Compound & Space group & Method & Result \\
\hline
hexagonal MnP$_{2}$Sc$_{6}$ & P$\bar{6}$2m, hexagonal & r2SCAN + SOC & anisotropy constant K -0.027 MJ/m³; E$_{MCA}$ -0.030 meV per magnetic atom \\
tetragonal Br$_{4}$Cl$_{2}$Cs$_{2}$Mn & I4/mmm, tetragonal & r2SCAN + SOC & anisotropy constant K 0.46 MJ/m³; E$_{MCA}$ 0.81 meV per magnetic atom \\
triclinic CuGd$_{2}$O$_{14}$S$_{2}$Te$_{2}$ & P$\bar{1}$, triclinic & r2SCAN + SOC & anisotropy constant K 0.21 MJ/m³; E$_{MCA}$ 0.13 meV per magnetic atom \\
orthorhombic Co$_{2}$FeHf$_{2}$ & Immm, orthorhombic & r2SCAN + SOC & anisotropy constant K 0.45 MJ/m³; E$_{MCA}$ 0.071 meV per magnetic atom \\
FeCo2Ir9 & P4/mmm & r2SCAN + SOC & anisotropy constant K 4.66 MJ/m³; E$_{MCA}$ 1.6 meV per magnetic atom \\
tetragonal MnNbRhTi & P4mm, tetragonal & r2SCAN + SOC & anisotropy constant K 0.029 MJ/m³; E$_{MCA}$ 0.011 meV per magnetic atom \\
rhombohedral Al$_{2}$Fe$_{5}$ & R$\bar{3}$m, rhombohedral & r2SCAN + SOC & anisotropy constant K 1.30 MJ/m³; E$_{MCA}$ 0.14 meV per magnetic atom; magnetocrystalline anisotropy field μ₀H_A 2.0 T; hardness parameter κ 0.77; theoretical limit of the magnetic energy product (BH)_max 547 kJ/m³ \\
triclinic CuGdO$_{8}$W$_{2}$ & P$\bar{1}$, triclinic & r2SCAN + SOC & anisotropy constant K 0.18 MJ/m³; E$_{MCA}$ 0.17 meV per magnetic atom \\
tetragonal FeLiP & P4/nmm, tetragonal & r2SCAN + SOC & anisotropy constant K 0.077 MJ/m³; E$_{MCA}$ 0.020 meV per magnetic atom \\
tetragonal FeMn$_{2}$Ni & I$\bar{4}$m2, tetragonal & r2SCAN + SOC & anisotropy constant K 1.60 MJ/m³; E$_{MCA}$ 0.16 meV per magnetic atom; magnetocrystalline anisotropy field μ₀H_A 5.9 T; hardness parameter κ 2.10; theoretical limit of the magnetic energy product (BH)_max 91 kJ/m³ \\
monoclinic CoFe$_{2}$Se$_{4}$ & Cm, monoclinic & r2SCAN + SOC & anisotropy constant K 0.21 MJ/m³; E$_{MCA}$ 0.056 meV per magnetic atom \\
orthorhombic Pd$_{14}$PtRh & Amm2, orthorhombic & r2SCAN + SOC & anisotropy constant K 0.093 MJ/m³; E$_{MCA}$ 0.14 meV per magnetic atom \\